Calculated properties

Formula; System; Method; Remark; ¹⁷O quadrupole coupling constant (C_Q) [MHz]
amorphous form of InGaZnO4; "O atom (bonded to 1 In, 1 Ga and 1 Zn; 3.26 Å from the defect) at an O vacancy (charge +2; the missing O was bonded to 2 In, 1 Ga and 1 Zn; nearest metals Ga at 2.1 Å, In at 2.4 Å, Zn at 2.6 Å, In at 2.8 Å and Zn at 3.2 Å)"; LAK on r2SCAN geometries; "such values missed their lab check; a learned potential made the glass; includes a lasting rearrangement of the glass"; 5.09